Computed values

When Fe2O3 (R-3c) is measured, the saturation moment per atom is 0.002 μB (α (hematite), in a saturating field, along perpendicular to [111], weak ferromagnetic moment of canted antiferromagnet). Fe2O3 (iron oxide) (R-3c, #167) was studied in r²SCAN, where its net magnetic moment μ equals 0.40 μB/atom.
In experiments on MnNi2Ga (phase not stated), the saturation moment per atom is 1.04 μB (ground-state moment). Within r²SCAN, the Mn-Ni-Ga compound MnNi2Ga (P4/mmm, #123) is found to have a net magnetic moment μ of 1.18 μB/atom.
Within r²SCAN, GdScO3 (gadolinium scandium oxide) (Pnma, #62) (uniaxial strain ε = -3% along [001]) is found to have a net magnetic moment μ of 1.40 μB/atom.
Within SOGGA, VPbO2H (P4/mmm, #123) (using the BaVO2H cell parameters) is found to have a net magnetic moment μ of 0.33 μB/atom.